Simulation summary

r2SCAN+rVV10 run on C2 Cr4 Ga1 Ni1 (P-6m2, #187), under uniaxial strain of +1.5% in the [11-20] direction finished: reflectance (589 nm) = 60.46 %, refractive index at 589 nm = 3.249, extinction coefficient κ (λ = 589 nm) = 3.849, refractive index at 193 nm = 1.809, extinction coefficient κ (λ = 193 nm) = 2.929
r2SCAN+D3(BJ) run on ZrSnS2Te2 (P-3m1) finished: reflectance (589 nm) = 20.68 %, refractive index at 589 nm = 2.311, extinction coefficient κ (λ = 589 nm) = 0.831, refractive index at 193 nm = 1.961, extinction coefficient κ (λ = 193 nm) = 2.066
rev-vdW-DF2 run on S3 Se1 Ta8 (I4mm, #107) finished: reflectance (589 nm) = 50.47 %, refractive index at 589 nm = 2.949, extinction coefficient κ (λ = 589 nm) = 2.867, refractive index at 193 nm = 1.872, extinction coefficient κ (λ = 193 nm) = 2.629
DFT (PBEsol) run on C12 Hf1 (Fm-3m, #225) finished: reflectance (589 nm) = 63.95 %, refractive index at 589 nm = 2.834, extinction coefficient κ (λ = 589 nm) = 4.093, refractive index at 193 nm = 1.525, extinction coefficient κ (λ = 193 nm) = 1.970
SOGGA11 run on Ag1 Au1 Cu1 In1 (Pmm2, #25) finished: reflectance (589 nm) = 59.08 %, extinction coefficient κ (λ = 589 nm) = 3.069, refractive index at 193 nm = 1.128, extinction coefficient κ (λ = 193 nm) = 1.500
DFT-LDA run on Te2 W1 (Cmce, #64) finished: reflectance (589 nm) = 50.29 %, refractive index at 589 nm = 3.982, extinction coefficient κ (λ = 589 nm) = 2.687, refractive index at 193 nm = 1.827, extinction coefficient κ (λ = 193 nm) = 2.165
r2SCAN meta-GGA run on Pd3 Ti1 (Pmmn, #59) finished: reflectance (589 nm) = 57.38 %, refractive index at 589 nm = 4.384, refractive index at 193 nm = 0.884, extinction coefficient κ (λ = 193 nm) = 2.107
SCAN run on Pb3 Se3 Sn1 Te1 (Amm2, #38), -3% (001) biaxial strain (remark: doubtful: this method may have relaxed the cell to another structure than the given one) finished: reflectance (589 nm) = 58.49 %, refractive index at 589 nm = 5.910, extinction coefficient κ (λ = 589 nm) = 3.034, refractive index at 193 nm = 0.929, extinction coefficient κ (λ = 193 nm) = 1.548
DFT (PBEsol) run on LaNi2AsN (Cmcm), +3% shear strain between [001] and [010] finished: reflectance (589 nm) = 44.10 %, refractive index at 589 nm = 2.542, extinction coefficient κ (λ = 589 nm) = 2.376, refractive index at 193 nm = 2.171, extinction coefficient κ (λ = 193 nm) = 1.563
G0W0+BSE run on Al2 La1 O6 Sc1 (P-3m1, #164), under uniaxial strain of +1% in the [11-20] direction finished: reflectance (589 nm) = 11.94 %, refractive index at 589 nm = 2.056
mBEEF run on C1 V3 (Cmcm, #63) finished: reflectance (589 nm) = 55.64 %, refractive index at 589 nm = 4.114, extinction coefficient κ (λ = 589 nm) = 3.308, refractive index at 193 nm = 1.735, extinction coefficient κ (λ = 193 nm) = 2.545
MS-PBEl run on Mo2Cu3 (P4/nmm), on the lattice of Ta2Cu3 (remark: doubtful) finished: reflectance (589 nm) = 56.65 %, refractive index at 589 nm = 3.011, extinction coefficient κ (λ = 589 nm) = 3.420
HSE06+BSE run on AlHf2NbO8 (I-4m2), -1.6% biaxial strain in the (001) plane finished: reflectance (589 nm) = 13.81 %, refractive index at 589 nm = 2.183
DFT (PBEsol) run on Cr7Si (Pm-3) finished: reflectance (589 nm) = 65.64 %, refractive index at 589 nm = 4.131, extinction coefficient κ (λ = 589 nm) = 4.666, refractive index at 193 nm = 1.079, extinction coefficient κ (λ = 193 nm) = 2.567
r2SCAN+rVV10 run on Pt1 V1 (Pm-3m, #221), lattice fixed to that of TiPt finished: reflectance (589 nm) = 64.21 %, refractive index at 589 nm = 1.550, extinction coefficient κ (λ = 589 nm) = 3.290, refractive index at 193 nm = 1.415, extinction coefficient κ (λ = 193 nm) = 2.223
r2SCAN meta-GGA run on Lu3 Sb4 Sc1 (Pm-3m, #221), +3% strain along [111], no Poisson relaxation finished: reflectance (589 nm) = 41.48 %, refractive index at 589 nm = 3.680, refractive index at 193 nm = 1.512, extinction coefficient κ (λ = 193 nm) = 1.936
r2SCAN meta-GGA run on As1 C2 Ga1 Mn4 (P-6m2, #187), at 1.5 GPa finished: reflectance (589 nm) = 52.75 %, refractive index at 589 nm = 3.585, extinction coefficient κ (λ = 589 nm) = 3.054, refractive index at 193 nm = 1.518, extinction coefficient κ (λ = 193 nm) = 2.580
DFT (PBEsol) run on Ag1 Cu2 Ga1 S4 (Pmn21, #31), under uniaxial strain of -2% in the [001] direction finished: reflectance (589 nm) = 4.804 %, refractive index at 589 nm = 1.446, extinction coefficient κ (λ = 589 nm) = 0.305, refractive index at 193 nm = 2.249, extinction coefficient κ (λ = 193 nm) = 1.552
DFT (PBEsol) run on Al3 Zr2 (Fdd2, #43), -1% (001) biaxial strain finished: reflectance (589 nm) = 52.03 %, refractive index at 589 nm = 3.530, extinction coefficient κ (λ = 589 nm) = 2.986, refractive index at 193 nm = 1.471, extinction coefficient κ (λ = 193 nm) = 2.798
DFT (PBEsol) run on Co2 Fe1 Ga3 (P4/mmm, #123) finished: reflectance (589 nm) = 52.39 %, refractive index at 589 nm = 2.567, extinction coefficient κ (λ = 193 nm) = 3.556
DFT (PBEsol) run on Ga1 Ge1 V6 (Pm-3, #200), at 6 GPa finished: reflectance (589 nm) = 56.62 %, refractive index at 589 nm = 3.384, extinction coefficient κ (λ = 589 nm) = 3.462, refractive index at 193 nm = 1.752, extinction coefficient κ (λ = 193 nm) = 1.829
SCAN run on Ag1 Br1 Mg2 O6 (R3, #146), lattice fixed to that of Mg2AgO6I finished: reflectance (589 nm) = 27.38 %, refractive index at 589 nm = 2.550, extinction coefficient κ (λ = 589 nm) = 1.201, refractive index at 193 nm = 1.168, extinction coefficient κ (λ = 193 nm) = 1.725
DFT (PBEsol) run on TiAlO3 (Pnma) finished: reflectance (589 nm) = 12.06 %, refractive index at 589 nm = 2.039, extinction coefficient κ (λ = 589 nm) = 0.197, refractive index at 193 nm = 2.426, extinction coefficient κ (λ = 193 nm) = 1.323
r2SCAN meta-GGA run on O4 Pb2 Sn1 (I4/mmm, #139), at 3 GPa finished: reflectance (589 nm) = 21.07 %, refractive index at 589 nm = 2.697, extinction coefficient κ (λ = 589 nm) = 0.000, refractive index at 193 nm = 2.144, extinction coefficient κ (λ = 193 nm) = 1.621; vs measured: O4 Pb2 Sn1 (lead-tin yellow type I, P42/mbc) at ambient pressure: refractive index = 2.29 (at 589 nm)